First-principles data

Calculations on Tc on Hf's site in monoclinic HfO2 [P21/c] (charge -2, spin 1/2, about C1 symmetry, nucleus: Hf with 7 O at 2.00 to 2.25 Å, 3.28 Å from the atom with the most spin) with DFT-HSE06 (remark: hardly checked against measurements for such a metal; the isotropic part lacks core polarization) yield a hafnium-177 hyperfine interaction tensor eigenvalue closest to zero of 5.86 MHz, a ¹⁷⁷Hf principal hyperfine coupling constant (middle by magnitude) of 6.02 MHz and a ¹⁷⁷Hf principal hyperfine coupling constant (largest in magnitude) of 6.72 MHz. Calculations on Ni on Si's site at the 90° Shockley partial in elemental silicon [Fd-3m, No. 227] (Burgers vector 1/6⟨112⟩, line along ⟨110⟩, glide plane (111), core structure: glide set, with the single-period reconstruction, one defect per 15.4 Å of line) with dielectric-dependent r2SCAN hybrid on r2SCAN geometries (remark: the same calculation in r2SCAN missed its lab check; the clean core has a lower form, which was corrected for) yield a defect–dislocation interaction energy at EF = Eg/2 above the VBM, attraction counted as positive, charge 0 at the core and -1 in bulk of 1.64 eV. Calculations on a ferroelectric o-phase (Pca21) Hf0.5Zr0.5O2 (001) layer between two grounded O-terminated RuO2 (100) contacts (8 cation planes thick, ordered alloy, rutile RuO2 strained to fit the film, abrupt single-domain model, polarization counted from cubic fluorite, with 1/2 N added for each outermost cation at its top interface, polarized toward the top interface) with RPBE on r2SCAN+rVV10 geometries (remark: the same calculation in HSE06 missed its lab check; sensitive to spin) yield an electron Schottky barrier height with polarization pointing away from the interface of 3.32 eV, an electron barrier Φe at the interface with positive bound polarization charge of 3.03 eV, a φBp at the interface where P points from the electrode into the film of 0.89 eV and a φBp at the interface where P points from the film into the electrode of 1.18 eV. With r2SCAN with semicore states, we obtain for a Ga atom (bonded to 4 O at 1.79 to 1.92 Å) in Ga-Zn-O in the amorphous phase (Ga:Zn at. ratio 1:1) (defect-free, quenched sample 6) (remark: such values missed their lab check; a learned potential made the glass) a C_Q (e²qQ/h) of ⁷¹Ga of -27.4 MHz. Calculations on AlH2(CH2CHCH2)(ads) → AlH(CH2CHCH2)(ads) + H(ads) on Al-terminated NiAl(100) with r2SCAN+rVV10//rev-vdW-DF2 (remark: the same calculation in rev-vdW-DF2 missed its lab check) yield an Ea from the adsorbed reactant of 0.58 eV and a transition-state energy referenced to the vapor-phase reactant of -3.00 eV. With r2SCAN on r2SCAN+rVV10 geometries, we obtain for an F atom (bonded to C; one of 2 alike) of intact adsorbed CF3 on (2×2)-O_fcc/Ir(111) at θ_O = 0.25 (coverage 0.98 per nm²) (remark: a bond of the surface opens) a ground-state Bader charge of F of -0.65 e, a Bader charge on core-ionised F, counting the hole's positive charge of 0.05 e and a screening electrons gained by the adsorbate with the core hole (Bader count, which overstates charge transfer) of 0.38. With DFT-r2SCAN, we obtain for an O atom (bonded to 2 In and 2 Ga; 3.93 Å from the defect) at an O vacancy holding one H (charge +1; as H on metal; the missing O was bonded to 4 In; nearest metals In at 2.0 Å, In at 2.2 Å, In at 2.4 Å, In at 2.6 Å and In at 3.3 Å) in In-Ga-O in the amorphous phase (In:Ga at. ratio 3:1) (remark: such values missed their lab check; a learned potential made the glass) a C_Q(¹⁷O) of 3.33 MHz and an EFG asymmetry parameter η of 0.47. Calculations on one Mn adatom at the A step of Hf(0001), the step with a square microfacet with transition-state theory on r2SCAN+rVV10 with PBEsol's prefactor (remark: this method missed its lab check on barriers; the search for paths was incomplete; a saddle lies slightly off the traced path; functionals disagree on its spin; the slab's magnetism may be an artefact) yield a single-path hop rate of a step-attached adatom along the step foot at 25 °C of 580000 s⁻¹, a single-path hop rate of a step-attached adatom along the step foot at 100 °C of 1.7e+07 s⁻¹, a single-path hop rate of a step-attached adatom along the step foot at 250 °C of 7.8e+08 s⁻¹ and a single-path hop rate of a step-attached adatom along the step foot at 400 °C of 6.6e+09 s⁻¹. With rev-vdW-DF2, we obtain for the CH3 adsorbate on Rh(100) (remark: this method missed its lab check on binding energies) a ΔG of adsorption at 200 °C and a pressure of 10 Pa, harmonic adsorbate model of -1.01 eV, a ΔG of adsorption at 300 °C and a pressure of 10 Pa, harmonic adsorbate model of -0.77 eV and a ΔG of adsorption at 400 °C and a pressure of 10 Pa, harmonic adsorbate model of -0.54 eV. Calculations on aqueous [AsO(C6H4O2)]⁻ (trigonal pyramidal, singlet, ligand bound by 2 phenolic O; ligand, in any protonation state: catecholate) with B3LYP-D4/C-PCM with 12 explicit outer waters yield a mean bond length from As to the ligand's phenolic O of 1.913 Å, an average As=O bond length of 1.705 Å, a number of H-bonds donated to outer-shell waters of 0.00 and a number of H-bonds accepted by the solute from the outer waters of 5. With harmonic transition-state theory on RPBE//rev-vdW-DF2, we obtain for the reaction Ru(cod)(CO)3* → Ru(CO)3* + cod* on Ru(0001) precovered with 10.1 H per nm² (1.59 nm² cell, cod: 1,5-cyclooctadiene) (remark: a bond is so stretched that an adsorbate may be little more than its pieces; a ligand is bound by another atom than usual; the search may have missed a lower arrangement of the layer; only an estimate, as no saddle converged; may be too fast, as any rise to the separated fragments isn't counted) a lg(k_fwd/s⁻¹) at 200 °C of -9.8, a lg(k_fwd/s⁻¹) at 300 °C of -5.5 and a lg(k_fwd/s⁻¹) at 400 °C of -2.5. With ωB97X-D3(BJ), we obtain for gaseous Sc(NMe2)2(OH)⁻ (doublet, anion of: bis(dimethylamido)(hydroxo)scandium) a zero-point energy of 4.697 eV. Calculations on an extra Sn atom in amorphous SiO2 with one OH group to six Si (charge 0, mean over cells) with HSE06 on r2SCAN geometries (remark: not checked against measurements; the glass is a bond-switching model; a lower path may be missing) yield an overall barrier to travel 10 Å from the most stable position of 2.61 eV. With r2SCAN+rVV10 on rescaled r2SCAN geometries, we obtain for Br trapped at a vacancy in elemental tantalum [Im-3m, No. 229] (vacancies in equilibrium, under 1 bar of Br2, if no compound forms) (remark: not checked against measurements) a log10 of the equilibrium concentration of dissolved Br in atoms per host atom at 100 °C of -28.2, a log10 of the equilibrium concentration of dissolved Br in atoms per host atom at 400 °C of -16.9 and a log10 of the equilibrium concentration of dissolved Br in atoms per host atom at 800 °C of -11.6. With rev-vdW-DF2, we obtain for the band of the O-H stretch of weakly hydrogen-bonded OH bonded to Hf and Si (one mode per cell) at the reacting site after the step O-HfCl3* + tBuOH → O-HfCl2(OtBu)* + HCl (earlier: HfCl4 binds at O-H and loses Cl as HCl) on (101) surface of α-cristobalite SiO2 with 4.9 Q³ silanols/nm² (1.6 nm² cell) (remark: such values missed their lab check in r2SCAN+rVV10; the product may have lower forms) a harmonic vibrational wavenumber ν̃ of 3485 1/cm. Calculations on an O atom (bonded to 3 In and 1 Ga; to 1 In and 2 Ga without the defect; 2.32 Å from the defect) at an O vacancy (charge +2; the missing O was bonded to 1 In and 2 Ga; nearest metals Ga at 2.1 Å, In at 2.3 Å, Ga at 2.4 Å, Ga at 3.0 Å and In at 3.5 Å) in In-Ga-O in the amorphous phase (In:Ga at. ratio 1:1) with HSE06 on r2SCAN geometries (remark: such values missed their lab check; a learned potential made the glass) yield a C_Q(¹⁷O) of 3.81 MHz.